Calculated properties

CH₄* → CH₃* + H* on the Mo/Si-terminated (110) surface of tetragonal MoSi₂ by RPBE//rev-vdW-DF2 (remark: not checked against measurements) -> ΔEr (each adsorbed species calculated separately) 0.66 eV
*CO₂ → *CO + *O on NiAl(100) (Al-terminated) by optB88-vdW//rev-vdW-DF2 (remark: not checked against measurements) -> ΔEr (each adsorbed species calculated separately) -0.88 eV
Cp(ads) → cyclo[CCHCHCHCH](ads) + H(ads) on the Rh(100) surface by r²SCAN+rVV10//rev-vdW-DF2 (remark: not checked against measurements) -> ΔEr (each adsorbed species calculated separately) 0.79 eV
N₂H₄* → NH₂NH* + H* on Mo(321) precovered with 7.2 Cl/nm², 1.11 nm² cell by rev-vdW-DF2 (remark: not checked against measurements) -> ΔEr (each adsorbed species calculated separately) -0.56 eV
CH₃OH* → CH₃O* + H* on Si-terminated HfSi(210) (b < c < a) by r²SCAN+rVV10//rev-vdW-DF2 (remark: not checked against measurements) -> ΔEr (each adsorbed species calculated separately) -0.55 eV
dissociation of adsorbed SiI₃OC(CH₃)(CHC(CH₃)(O)) into adsorbed SiI₂OC(CH₃)(CHC(CH₃)(O)) and an adsorbed I atom on the Co/Si-terminated (110) surface of CoSi₂ by RPBE//rev-vdW-DF2 (remark: not checked against measurements; a lower, chelated state may have been missed) -> ΔEr (each adsorbed species calculated separately) -1.40 eV
SiHCl₃* → SiHCl₂* + Cl* step on CsCl-type RuSi(110) with Ru/Si termination and 16.5 Ru atoms nm⁻² of precoverage, 0.97 nm² cell by RPBE//rev-vdW-DF2 (remark: not checked against measurements; the program warned about an electronic state; an adsorbed state may be short-lived; it may split as it lands; the surface itself rearranges) -> ΔEr (each adsorbed species calculated separately) -2.23 eV
otherwise clean GaSb(110), reaction PHC(CH3)3* → PH* + H* + CH2C(CH3)2(g) (β-hydride elimination; the group's β H atom goes to a surface Sb atom that is three or more bonds from its site) at two bonded surface atoms (Ga-PHC(CH3)3 and Sb-H), 1.58 nm² cell by HSE06-D3(BJ)//r²SCAN+rVV10 (remark: not checked against measurements) -> ΔE_rxn (separated products) 3.26 eV, reaction energy to the adsorbed products, before desorption 2.83 eV, energy cost of desorbing the gaseous product from the surface 0.43 eV
isomerization of adsorbed cyclo[C(CH₃)(NCH₃)N(CH₃)SiH] to adsorbed SiHN(C(CH₃)(NCH₃))(CH₃) on the (111) facet of Ni by r²SCAN+rVV10//rev-vdW-DF2 (remark: not checked against measurements) -> ΔEr (each adsorbed species calculated separately) -0.78 eV
OH-terminated amorphous InGaZnO₄ (6.9 OH nm⁻²), reaction O-H* + O-TaCl4* → (O)2TaCl3* + HCl (later ligand exchange; following O-H* + TaCl5 → O-TaCl4* + HCl; the grafted Ta is bonded to one O and one OH of the surface), 1.16 nm² cell by RPBE//r²SCAN+rVV10 (remark: not checked against measurements; one patch of a glass that a learned potential made) -> reaction energy to the separated products 0.16 eV, reaction energy to the adsorbed products, before desorption 0.43 eV, ΔE for desorption of the volatile product -0.27 eV
reaction Ir(MeCp)(cod)* + O* → Ir(MeCp)* + cyclo[CH(O)CH2CH2CHCHCH2CH2CH]* on Ir(100), cod: 1,5-cyclooctadiene by r²SCAN+rVV10//rev-vdW-DF2 (remark: this method puts whole depositions too far uphill) -> ΔEr (each adsorbed species calculated separately) -3.48 eV
otherwise hydrogen-terminated diamond(111), reaction BH3(g) → BH2* + H* (dissociative adsorption) at two neighbouring top atoms (bare C and bare C), 0.88 nm² cell by HSE06-D3(BJ)//r²SCAN+rVV10 (remark: not checked against measurements; a structure isn't fully relaxed; its electronic state is in doubt) -> overall reaction energy, from the separated reactants to the product -4.01 eV